PtAg15 intermetallic (P-6m2) by r2SCAN → reflectance (λ = 450 nm) 70 %, reflectance (λ = 550 nm) 77 %, reflectance (λ = 633 nm) 82 %, reflectance (λ = 650 nm) 83 %
bismuth indium selenide (Bi3InSe6) (Cmc21) by r2SCAN+rVV10 → zz component of the In electric-field-gradient tensor in its principal axis system -7.06 ×10²¹ V/m², electric field gradient asymmetry η at the indium nucleus 0.11, magnitude of the In quadrupole coupling constant 132 MHz, highest zero-field quadrupole resonance frequency of the In nuclei 21.9 MHz
Sn5As4P (I4/mmm) by r2SCAN → N(EF) with SOC 0.32 per eV per atom
TiPt2Zn (Pmmn) by r2SCAN (remark: metallic, and in good metals electrons carry most of the heat) → B/G ratio 2.85, longitudinal wave velocity 4.65 km/s, shear-wave speed cs 2.27 km/s, average acoustic velocity 2.55 km/s, Debye temperature θD 310 K, theoretical minimum κL 0.85 W/mK
Ca2Mg3Au9 (C222) by r2SCAN → formation energy -0.63 eV/atom
C12H16N3O2 (C2/c) by r2SCAN+rVV10 shifted to the HSE06 gap → direct absorption edge (α = 1 μm⁻¹) 2.93 eV, calculated absorption onset relative to the band gap 0.37 eV, direct absorption edge (α = 10 μm⁻¹) 2.99 eV, optical absorption coefficient for vertical transitions at a wavelength of 589 nm 0.00 per μm, ideal PCE at 0.5 μm absorber thickness (direct transitions only) 2.8 %
C4H2N4S4 (C2/c) by r2SCAN+rVV10 → nearest-neighbour bond length d(C–H) 1.08 angstrom, nearest-neighbour bond length d(C–N) 1.30 angstrom, nearest-neighbour bond length d(C–S) 1.71 angstrom
C6H2Cl3NO2 (P-1) by r2SCAN+rVV10 shifted to the HSE06 gap → index of refraction at 589 nm along a principal axis tilted 37° from a 1.73, n(589 nm) at 53° from c 1.94, n(589 nm) at 39° from c 2.14
zirconium ruthenium arsenide (ZrRuAs) (Pnma) by r2SCAN → bare Drude plasma energy 2.83 eV, smallest principal Drude plasma energy ħω_p 2.45 eV, lowest plasmon energy ħω_pl 21.04 eV, solar-weighted absorptance of an optically thick sample 48 %, luminous transmittance of a 10 nm thick film 21 %, spectral extent of optical hyperbolicity 0.00 eV
FeCo3 intermetallic (P4/nmm) by r2SCAN → bulk elastic modulus 202 GPa
KYMgTe3 (Cmcm) by r2SCAN+rVV10 → occupation n_3p per K atom 6.0, band center ε_3p − E_VBM of occupied K states -13.78 eV, occupation n_4d per Y atom 1.9, occupation n_5s per Te atom 1.8, band center ε_5s − E_VBM of occupied Te states -10.13 eV, occupation n_5p per Te atom 4.9
FePoBr6 (P-1) by r2SCAN+U+rVV10 → absolute local spin moment on Fe including SOC 3.65 μ_B